{"compound": "metal–ferroelectric–metal stack (P4mm PbTiO3 (001) film, NiAl (001) electrodes with Ni termination, short-circuited)", "system": "16 cation-plane slab terminated by TiO2 at the bottom and PbO at the top, NiAl electrodes (CsCl structure type) strained in-plane to the film, abrupt interfaces, single domain, P up (away from the bottom interface)", "method": "PBEsol on r2SCAN+rVV10 geometries", "remark": "not checked against measurements", "out-of-plane electric field in the film (negative when opposite to the polarization) [MV/cm]": -1.7}
{"compound": "ferroelectric Pca2_1 HfO2(001) film sandwiched between Pd(111) electrodes under short-circuit conditions", "system": "MFM stack with abrupt interfaces, single-domain FE of 8 cation layers, FCC palladium strained to the FE lattice, P counted from nonpolar cubic fluorite", "method": "LDA on r2SCAN+rVV10 geometries", "remark": "not checked against measurements; the electrode is strained by up to 5.3%; an electrode reconstructed", "out-of-plane electric field in the film (negative when opposite to the polarization) [MV/cm]": 4.0}
{"compound": "a shorted capacitor of polar (Pca21) Hf0.5Zr0.5O2 (001) on Ti-ended TiN(111) and under RuAl(110)", "system": "8 cation planes thick, ordered alloy, rock-salt TiN and CsCl-type RuAl strained to fit the film, abrupt single-domain model, polarization counted from cubic fluorite, polarized away from the top interface", "method": "LDA on r2SCAN+rVV10 geometries", "remark": "not checked against measurements; the film became distorted at an interface", "out-of-plane electric field in the film (negative when opposite to the polarization) [MV/cm]": -5.6}
{"compound": "a shorted capacitor of wurtzite AlN (0001) between TaC(110) electrodes", "system": "8 cation planes thick, rock-salt TaC strained to fit the film, abrupt single-domain model", "method": "LDA on r2SCAN+rVV10 geometries", "remark": "not checked against measurements; an electrode reconstructed", "out-of-plane electric field in the film (negative when opposite to the polarization) [MV/cm]": -0.6}
{"compound": "a shorted capacitor of polar (Pca21) ZrO2 (001) between Mo(110) electrodes", "system": "8 cation planes thick, bcc Mo strained to fit the film, abrupt single-domain model, polarization counted from cubic fluorite, with 1/2 F added for each outermost cation at its top interface, polarized toward the top interface", "method": "TASK on r2SCAN+rVV10 geometries", "remark": "not checked against measurements", "out-of-plane electric field in the film (negative when opposite to the polarization) [MV/cm]": 0.7}
{"compound": "a shorted capacitor of polar (Pca21) HfO2 (001) between V(110) electrodes", "system": "8 cation planes thick, bcc V strained to fit the film, abrupt single-domain model, polarization counted from cubic fluorite", "method": "LDA on r2SCAN+rVV10 geometries", "remark": "not checked against measurements", "out-of-plane electric field in the film (negative when opposite to the polarization) [MV/cm]": -1.1}
{"compound": "metal–ferroelectric–metal stack (P4mm PbZr0.5Ti0.5O3 (001) film, RhAl (001) electrodes with Rh termination, short-circuited)", "system": "16 cation planes thick, ending in (Zr,Ti)O2 below and PbO above, ordered alloy, CsCl-type RhAl strained to fit the film, abrupt single-domain model, polarized toward the top interface", "method": "TASK on r2SCAN+rVV10 geometries", "remark": "not checked against measurements; the electrode is strained by up to 5.2%", "out-of-plane electric field in the film (negative when opposite to the polarization) [MV/cm]": -1.8}
{"compound": "ferroelectric orthorhombic (Pca2_1) ZrO2(111) sandwiched between short-circuited V(111) electrodes", "system": "body-centred cubic V strained onto a film of 6 cation planes, atomically abrupt contacts, single-domain state, zero of polarisation at cubic fluorite", "method": "PBEsol on r2SCAN+rVV10 geometries", "remark": "not checked against measurements; an electrode reconstructed", "out-of-plane electric field in the film (negative when opposite to the polarization) [MV/cm]": 0.9}